compound	case	method	remark	lowest principal value of the saddle's elastic dipole less the ground state's orientation average (positive if it expands the crystal) [eV]	middle principal value of the saddle's elastic dipole less the ground state's orientation average (positive if it expands the crystal) [eV]	highest principal value of the saddle's elastic dipole less the ground state's orientation average (positive if it expands the crystal) [eV]
c-BN	As hopping between interstitial positions, path: the lowest for long-range travel, charge -1	HSE06	a rival form or path lies close; not checked against measurements	-16.5	-3.2	21.0